DFT results

tetragonal Sn₂SiO₆ (space group P4₂22) by r2SCAN+rVV10 -> volume 12.1 Å³ per atom
Zr3Sb2O10 (space group Pc) by r²SCAN -> volume 12.3 Å³ per atom
AlWO5 (space group P21/c) by r2SCAN+rVV10 -> volume 11.3 Å³ per atom
monoclinic Cu₂VO₃ (space group C2/m) by r2SCAN+U -> volume 11.1 Å³ per atom
trigonal Cu₂GaGe (space group P3m1), non-spin-polarized by r²SCAN -> volume 15.7 Å³ per atom
orthorhombic Ga₂SiTe₅ (space group Cmc2₁) by r2SCAN+rVV10 -> volume 31.5 Å³ per atom
orthorhombic Li₂Hf₂IrPtAlSn (space group I2₁2₁2₁) by r²SCAN -> volume 16.1 Å³ per atom
triclinic CoRuWTe₆ (space group P-1), non-spin-polarized by r2SCAN+rVV10 -> volume 22.8 Å³ per atom
orthorhombic CuTiO₂ (space group Cmcm) by r2SCAN+U -> volume 11.8 Å³ per atom
orthorhombic LuB₃O₆ (space group Pca2₁), non-spin-polarized by r²SCAN -> volume 8.5 Å³ per atom
NiSc2SbO6 (space group P-1) by r2SCAN+U+rVV10 -> volume 12.4 Å³ per atom
tetragonal Ti₂MnZnGa₄ (space group P4/mmm) by PBEsol -> volume 14.2 Å³ per atom